Calculated properties

Task: estimate the optB88-vdW//rev-vdW-DF2 result for the reaction Si2H6* → 2 SiH3* on Rh(111) precovered with 9.9 Si per nm² (1.01 nm² cell) (remark: not checked against measurements).
Answer: energy of reaction with all species adsorbed separately -1.24 eV

Task: estimate the DFT-r2SCAN result for polar orthorhombic (Pca21) HfO2 with Sc on 6.25% of the cation sites and compensating vacancies on 1.56% of the O sites ((111) film at 0% biaxial strain, one quasi-random Hf30Sc2O63 cell) (remark: not checked against measurements).
Answer: a-axis lattice parameter 5.236 Å, lattice parameter b 5.026 Å and cell parameter c 5.078 Å

Q: What does PBEsol on r²SCAN+rVV10 geometries give for an unsupported 8-cation-layer (101) slab cleaved from ferroelectric o-HfO₂ (Pca21) (bulk P ∥ c, 1×2 cell, 3 × [OH⁻(ads) on the +P face, H⁺(ads) on the −P face] per 73 Å² cell) (remark: not checked against measurements)?
A: The energy of the parent bulk crystal relative to the bulk monoclinic (P21/c) phase is 60.0 meV per cation.

Q: What does RPBE on r²SCAN geometries give for Al_i in amorphous Ru₇₀Ta₃₀ (relaxed from the largest voids, site-averaged) (remark: the same calculation in r2SCAN missed its lab check; a learned potential made the glass; single hops understate the barrier to diffusion)?
A: The single-hop diffusion barrier, easiest hop is 1.23 eV.

Q: What does r²SCAN with semicore states give for a Zn atom (bonded to 4 O at 1.92 to 2.09 Å) in amorphous indium gallium zinc oxide with an atomic ratio of In:Ga:Zn = 1:1:2 (melt-quench model no. 5, without defects) (remark: such values missed their lab check; a learned potential made the glass; the sign means little, as η is near 1)?
A: The ⁶⁷Zn NMR quadrupolar coupling parameter C_Q is -14.3 MHz.

Q: What does DFT-r2SCAN give for an O atom (bonded to 2 Ga and 2 Zn; 3.24 Å from the defect) at interstitial H (charge -1; as H on metal; nearest metals Zn at 1.9 Å, In at 1.9 Å, Ga at 2.6 Å, In at 2.8 Å and Zn at 2.8 Å) in amorphous In-Ga-Zn oxide (In:Ga:Zn = 1:3:2) (remark: not checked against measurements; a learned potential made the glass; usually not the lowest form at this charge; includes a lasting rearrangement of the glass; without the cell's charged background, about 0.2 eV higher per unit of positive charge; with the core hole its sign may differ)?
A: The initial-state ΔBE(O 1s) vs. the O mean in the defect-free film is 0.32 eV and the initial-state contribution to the O 1s binding energy shift, referenced to the same atom with no defect present is 0.19 eV.

Task: estimate the r²SCAN+rVV10 result for Hf₀.₅Zr₀.₅O₂ (polar orthorhombic Pca2₁) doped with Sc on 6.25% of the cation sublattice and charge-balanced by vacancies on 1.56% of O sites (ε = 0% (biaxial), (111) film, Hf₁₅Zr₁₅Sc₂O₆₃ SQS supercell, uniform P reversal, oxygen moving across the cation planes via a Pbcm structure) (remark: this method missed its lab check; real films switch at far lower fields).
Answer: ideal coercive field from the steepest point of the switching energy profile, forward 17.3 MV/cm and intrinsic E_c from the steepest slope of the path (backward) 16.7 MV/cm

Task: estimate the r²SCAN+rVV10 result for a hydroxylated bixbyite In₂O₃(111) slab with 3.4 OH_br per nm² plus 1.1 adsorbed HF per nm² (cell area 1.78 nm²) (remark: a rebuilt layer, which a real surface needn't reach).
Answer: number of broken back bonds per cell 1

Q: What does LAK on r²SCAN geometries give for a Ga atom (bonded to 4 O; 3.46 Å from the defect) at interstitial H (charge -1; as H on metal; nearest metals Zn at 1.7 Å, In at 1.8 Å, Zn at 2.9 Å, In at 3.2 Å and Ga at 3.3 Å) in amorphous InGaZnO4 of low density (4.75 g/cm³) (remark: such values missed their lab check; a learned potential made the glass; usually not the lowest form at this charge)?
A: The NQCC C_Q for Ga-71 is 18.3 MHz.

Task: estimate the transition-state theory with Eckart tunneling on r²SCAN-D4//ωB97X-D3(BJ) result for the homogeneous gas reaction VOCl₃ + H₂O → V(OH)₂Cl₃ (addition route) (remark: not checked against measurements; may be far slower at low pressure).
Answer: log₁₀ of the rate coefficient in cm³ molecule⁻¹ s⁻¹ at 100 °C in the high-pressure limit -27.9, log₁₀ of the rate coefficient in cm³ molecule⁻¹ s⁻¹ at 200 °C in the high-pressure limit -25.0, log₁₀ of the rate coefficient in cm³ molecule⁻¹ s⁻¹ at 300 °C in the high-pressure limit -23.0 and log₁₀ of the rate coefficient in cm³ molecule⁻¹ s⁻¹ at 400 °C in the high-pressure limit -21.5

Task: estimate the ωB97M-V//ωB97X-D3(BJ) result for the gas-phase dissociative ionization e⁻ + Mo(iPr)Cl5 → MoCl5 + iPr⁺ + 2 e⁻ (remark: not checked against measurements).
Answer: thermodynamic threshold energy at 0 K 7.69 eV

Q: What does a collision-limit estimate on CCSD(T)//PBE0-D3(BJ) give for the gas-phase reaction MgF → Mg + F (remark: not checked against measurements)?
A: The log10 k_∞ (s⁻¹), upper bound, 200 °C is -32.9, the log10 k_∞ (s⁻¹), upper bound, 300 °C is -24.6 and the log10 k_∞ (s⁻¹), upper bound, 400 °C is -18.8.

Task: estimate the DFT-HSE06 result for an adatom of Al on free-standing monolayer 1T-HfS2 (remark: such sites, shapes and spins missed their lab check).
Answer: μ_spin, net, at charge +2 1 μ_B, minimum Al–S distance for defect charge +2 2.32 Å, Δz of Al above the outermost atomic plane (q = +2) 1.18 Å, Bader charge of Al for the defect in charge state +2 1.70 e, μ_spin, net, at charge +1 0.0 μ_B and minimum Al–S distance for defect charge +1 2.68 Å

Task: estimate the optB88-vdW//rev-vdW-DF2 result for surface decomposition of (CH₃)₃CNH₂* to (CH₃)₃CNH* + H* on the Si termination of tetragonal-phase WSi₂(112) (remark: the same calculation in rev-vdW-DF2 missed its lab check).
Answer: activation energy from the adsorbed reactant 0.99 eV and E_a,app (from the gas-phase reactant) -0.45 eV

Q: What does r²SCAN+rVV10//rev-vdW-DF2 give for the reaction Ru(cyclo[CH2CHCHCHCHCH])(PhEt)* → Ru(PhEt)* + cyclo[CH2CHCHCHCHCH]* on Ru(10-15) (PhEt: ethylbenzene) (remark: the same calculation in rev-vdW-DF2 missed its lab check; the barrier may be far too high, as the path may not begin at the reactant's lowest pose; no saddle, as the path falls straight to the products)?
A: The ΔE_max of the proposed path vs. adsorbed reactant is 0.62 eV.

Q: What does rev-vdW-DF2 on r²SCAN+rVV10 geometries give for the reaction La-O + H2O → La-OH + H-O of one molecule with one La-O bond in La₂Si₂O₇ in the amorphous state (one scissile bond of 2.16 Å selected for a low-lying transition state, with 6 O around the target La and 3 La around the leaving O, whose other bonds are at 127° and 138° to it) (remark: the same calculation in r2SCAN+rVV10 missed its lab check on reaction energies; a learned potential made the glass; other bonds change too; the search is unsure in glasses with a metal; the attacked bond doesn't fully break)?
A: The reaction energy ΔE referenced to the isolated molecule and the bare glass, negative if favorable is -0.89 eV.

Task: estimate the DFT-r2SCAN result for polar orthorhombic (Pca21) ZrO₂ with Si on 3.12% of the cation sites (zero stress, one Zr₃₁SiO₆₄ SQS supercell, best unconstrained minimum-energy path found for switching 32 f.u.) (remark: not checked against measurements; the path passes a structure below both polar states).
Answer: transition-state energy for polarization switching, relative to the initial polar state 1.4 meV per formula unit

Q: What does scalar-relativistic LDA give for a free pair of neutral beryllium and rubidium atoms (different orbitals for different spins, lowest state found) (remark: unlike r2SCAN's)?
A: The net number of unpaired spins at a separation of 1.6 Å is 1 and the net number of unpaired spins at a separation of 1.8 Å is 1.

Task: estimate the B2GP-PLYP-D3(BJ)//ωB97X-D3(BJ) result for the gas-phase dissociative ionization e⁻ + APTES → CH3CH2OSi(O)(OCH2CH3)CH2CH2CH2NH2⁺ (rearranged) + C2H5 + 2 e⁻ (parent molecule: (3-aminopropyl)triethoxysilane) (remark: not checked against measurements).
Answer: thermodynamic threshold energy at 0 K 7.87 eV

Q: What does r²SCAN+rVV10 give for a free-standing (112) film of 6 cation layers cut from anatase (I41/amd) TiO2 (with 1 NH3 taken up on each face per 29 Å² cell) (remark: not checked against measurements)?
A: The interlayer separation Δz between cation planes 1 and 2 (plane 1 at the surface, two-face average) is 2.287 Å, the interlayer separation Δz between cation planes 2 and 3 (plane 1 at the surface, two-face average) is 2.324 Å and the interlayer separation Δz between cation planes 3 and 4 (plane 1 at the surface, two-face average) is 2.317 Å.

Q: What does CCSD(T)//ωB97X-D3(BJ) give for the gas-phase dissociative ionization e⁻ + Ni(OMe)2 → Ni(OMe)⁺ + OCH3 + 2 e⁻ (remark: not checked against measurements)?
A: The thermodynamic threshold energy at 0 K is 11.76 eV.

Task: estimate the r²SCAN+rVV10//rev-vdW-DF2 result for the dissociation step *HCOOH → *HCO + *OH on the (211) facet of Ir (remark: not checked against measurements).
Answer: energy of reaction with all species adsorbed separately -1.03 eV

Task: estimate the B3LYP-D4/C-PCM result for the H₃PO₄-aided aqueous reaction of water with the SiO₂ model cluster SiF₃-OSiH₃ that breaks the Si–O bond (1 M etchant, 3 more waters treated explicitly, associative channel) (remark: this method missed its lab check).
Answer: ΔG at 25 °C from the lower to the upper of the two points defining the ωB97M-V barrier 44.3 kJ mol⁻¹

Q: What does r²SCAN on PBEsol geometries give for site-exchange disorder in trititanium aluminide in P6₃/mmc, No. 194 (long-range atomic order 0.00, ordered limit 1, random limit 0)?
A: The rough proportion of the projected density of states (PDOS) at the Fermi energy due to titanium is 99 % and the rough proportion of the projected density of states (PDOS) at the Fermi energy due to aluminum is 1 %.

Task: estimate the binary-encounter-Bethe (BEB) theory on Hartree-Fock orbitals with an ωB97M-V threshold result for gaseous IrOF4 (name: tetrafluorooxoiridium) (remark: not checked against measurements; its ionization threshold is unsure; Hartree-Fock's electronic state may differ from DFT's).
Answer: total electron-impact ionization cross section at 15 eV 0.0625 Å², total electron-impact ionization cross section at 20 eV 0.672 Å², total electron-impact ionization cross section at 30 eV 3.20 Å², total electron-impact ionization cross section at 50 eV 6.28 Å², total electron-impact ionization cross section at 70 eV 7.69 Å² and total electron-impact ionization cross section at 100 eV 8.47 Å²

Q: What does r²SCAN+rVV10 give for an Rh(111) substrate with a pseudomorphic Mo coating (remark: this method missed its lab check on wetting; the slab's magnetism may be an artefact)?
A: The energy change per atom on transferring metal from its unstrained bulk to monolayer 1 (negative when it wets) is 0.21 eV, the per-atom energy of added monolayer 2 with the unstrained bulk metal as zero is 0.38 eV, the per-atom energy of added monolayer 3 with the unstrained bulk metal as zero is 0.44 eV, the first-monolayer wetting energy per unit area relative to the bulk metal (negative = wetting) is 0.53 J m⁻², the energy released per atom on forming the first monolayer from free gas-phase atoms (positive if exothermic) is 5.78 eV and the burial energy per atom of the first monolayer, below the substrate's top layer is -0.83 eV.

Q: What does PBEsol ΔSCF on r²SCAN+rVV10 geometries give for an N atom (in C6H19AlN3; bonded to 2 C and Al) of reacted Al(NMe2)3 (turned into C6H19AlN3 (with H from the slab, on O)) on SiO₂(101) (α-cristobalite, single SiOH: 4.9 nm⁻²) (adsorption density 0.61 nm⁻²) (remark: not checked against measurements; other products may be lower)?
A: The ΔE_B(N 1s) relative to N bonded to 2 C and Al in Al(NMe2)3(g) is -0.19 eV.

Q: What does r²SCAN+rVV10 give for HfO₂ (polar orthorhombic Pca2₁) doped with Ca on 3.12% of the cation sublattice and charge-balanced by vacancies on 1.56% of O sites ((111) thin film under -3% biaxial strain, one quasirandom Hf₃₁CaO₆₃ supercell) (remark: not checked against measurements)?
A: The a-axis lattice parameter is 5.168 Å, the lattice parameter b is 4.972 Å and the cell parameter c is 5.017 Å.

Task: estimate the transition-state theory on rev-vdW-DF2//r²SCAN+rVV10 result for the reaction HfCp2Cl2 → C10H9Cl2Hf* + H* (by C-H scission; HfCp2Cl2 = dichlorobis(cyclopentadienyl)hafnium) on bare Pt(111) (1.07 nm² cell, gas at 10 Pa) (remark: this method missed its lab check on sticking probabilities; a lower path may exist; a lower, reacted state exists; assumes that the H is carried off; its electronic state is in doubt; with estimated vibrations).
Answer: log10 of the net turnover frequency in s⁻¹ at 150 °C, neglecting competing reactions 4.1, log10 of the net turnover frequency in s⁻¹ at 250 °C, neglecting competing reactions 4.1, log10 of the net turnover frequency in s⁻¹ at 350 °C, neglecting competing reactions 3.9 and log10 of the net turnover frequency in s⁻¹ at 450 °C, neglecting competing reactions 3.5

Task: estimate the transition-state theory on optB88-vdW//r²SCAN+rVV10 result for Mo(CO)6 adsorbed on a full inhibitor layer of bis(dimethylamino)dimethylsilane (bound by SiMe2(NMe2)2 + H* → SiC4H12N* + C2H7N; 1.8 per nm²), less one molecule per cell, on a-Al₂O₃ slab with 7.2 surface OH per nm² (supercell area of 1.11 nm²) (remark: not checked against measurements; one patch of a glass that a learned potential made; the slab has a lower form; with estimated vibrations).
Answer: activation energy of non-dissociative desorption at 250 °C (Arrhenius) 0.81 eV, log10 of the molecular desorption rate constant in s⁻¹ at 150 °C 6.7, log10 of the molecular desorption rate constant in s⁻¹ at 250 °C 8.6 and log10 of the molecular desorption rate constant in s⁻¹ at 350 °C 9.8

Q: What does r²SCAN+rVV10 give for ZrO₂ (polar orthorhombic Pca2₁) doped with Ba on 3.12% of the cation sublattice and charge-balanced by vacancies on 1.56% of O sites (film orientation (001), biaxial strain +1%, alloy model: one Zr₃₁BaO₆₃ SQS, domain state: single, tensor axes: 1 = long axis, 3 = P direction from the fluorite reference) (remark: not checked against measurements)?
A: The effective piezoelectric coefficient d33,f of a clamped film along the film normal is -5.60 pm/V.

Q: What does LAK with a full core hole on r²SCAN geometries give for an O atom (neighbours Ga at 1.85 Å (which has 5 O), Ga at 1.92 Å (5 O), In at 2.19 Å (6 O)) in amorphous indium-gallium oxide (3:1 In:Ga) (defect-free, melt-quenched sample 4, broadened by 1 eV, energy scale aligned to the experimental peak of ZnO) (remark: such values missed their lab check; a learned potential made the glass)?
A: The O K-edge onset energy (σ = 0.25 Mb) is 532.33 eV, the center of mass of the O K-edge XAS spectrum between 528 and 548 eV is 538.85 eV, the photon energy of the 1st of 3 absorption maxima at the oxygen K edge is 534.8 eV, the O K-edge XAS peak position (peak 2 of 3) is 538.4 eV and the photon energy at the 3rd of 3 O K-edge absorption maxima is 546.1 eV.